A surface Mo atom (bonded to 10 Mo, and to N of the adsorbate; 0.1 Å above the adsorbate-free surface's top heavy atom) beside reacted N2O (split into N2 (on Mo) and O (on Mo)) on bare Mo(110) (coverage 0.89 per nm²) was studied in r2SCAN+rVV10 (remark: other products may be lower), where its minimum bond distance r_min(Mo–Mo) equals 2.63 angstrom, its longest Mo–Mo bond length equals 3.21 angstrom and its length of the Mo-N bond to the adsorbed species equals 2.04 angstrom.